As2GaIn, Ga PKA, CuAu-type ordered zinc blende, 4-fold As coordination, 144-atom cell, T = 0 K, PKA direction [0.79 -1 -0.08] at 30° to the closest bond, passing 0.6 Å from the Ga atom 4.1 Å ahead, one MD run, PKA energy 13.1 eV; r2SCAN molecular dynamics; primary knock-on atom (PKA) kinetic energy Ek at a simulation time of 653.31 fs 0.03 eV; primary knock-on atom (PKA) kinetic energy Ek at a simulation time of 975.81 fs 0.04 eV
BN (No. 216), N PKA, one 32.6 eV recoil event along [-0.08 -1 -0.75] in a 184-atom cell at 0 K, 4-fold coordinated by B, launched 33° from the vector to a bonded neighbour, initial line of flight passing 0.4 Å from the N atom 2.5 Å ahead; r2SCAN molecular dynamics; primary knock-on atom (PKA) kinetic energy Ek at a simulation time of 2.66 fs 25.95 eV; primary knock-on atom (PKA) kinetic energy Ek at a simulation time of 3.75 fs 20.27 eV; primary knock-on atom (PKA) kinetic energy Ek at a simulation time of 5.54 fs 14.36 eV; primary knock-on atom (PKA) kinetic energy Ek at a simulation time of 7.7 fs 11.25 eV; primary knock-on atom (PKA) kinetic energy Ek at a simulation time of 12.05 fs 5.05 eV; primary knock-on atom (PKA) kinetic energy Ek at a simulation time of 18.26 fs 1.95 eV
GaP (No. 216), P PKA, individual trajectory, 144-atom cell, T = 0 K, struck atom bound to 4 Ga atoms and given 14.3 eV of kinetic energy, directed about 3° from [-1-1-1] and 3° from the direction of a bonding partner, Ga atom 2.4 Å forward along the recoil axis at a lateral offset of 0.1 Å; r2SCAN molecular dynamics (remark: the pseudopotentials are a few % off in the closest collision); primary knock-on atom (PKA) kinetic energy Ek at a simulation time of 433.7 fs 0.00 eV; primary knock-on atom (PKA) kinetic energy Ek at a simulation time of 651.13 fs 0.02 eV
HfO2, Hf PKA, baddeleyite-type monoclinic phase, a < b < c, β = 99°, 7 O neighbours, 192 atoms at 0 K, PKA launched ≈3° from [010], at 38° to the closest bond vector, impact parameter 1.3 Å to the O atom 1.6 Å along the path, one run with a 42.8 eV PKA; r2SCAN molecular dynamics; primary knock-on atom (PKA) kinetic energy Ek at a simulation time of 92.12 fs 2.15 eV; primary knock-on atom (PKA) kinetic energy Ek at a simulation time of 137.05 fs 0.70 eV; primary knock-on atom (PKA) kinetic energy Ek at a simulation time of 207.14 fs 0.26 eV; primary knock-on atom (PKA) kinetic energy Ek at a simulation time of 311.03 fs 0.13 eV; primary knock-on atom (PKA) kinetic energy Ek at a simulation time of 465.94 fs 0.04 eV
GaInO4Zn, O PKA, layered, Ga/Zn-ordered structure, axes b < a < c, bonded to 3 In and 1 Zn, 182-atom cell at 0 K, kicked about 3° off [010], 43° from pointing at a bonded neighbour, on a line that passes 0.2 Å from the O atom 3.3 Å ahead, one trajectory after a recoil of 14.3 eV; r2SCAN molecular dynamics (remark: may be off, as a trajectory didn't conserve energy well); primary knock-on atom (PKA) kinetic energy Ek at a simulation time of 2.57 fs 13.70 eV; primary knock-on atom (PKA) kinetic energy Ek at a simulation time of 4.29 fs 12.62 eV; primary knock-on atom (PKA) kinetic energy Ek at a simulation time of 6.02 fs 11.10 eV; primary knock-on atom (PKA) kinetic energy Ek at a simulation time of 8.77 fs 9.11 eV; primary knock-on atom (PKA) kinetic energy Ek at a simulation time of 12.86 fs 8.44 eV; primary knock-on atom (PKA) kinetic energy Ek at a simulation time of 18.41 fs 6.68 eV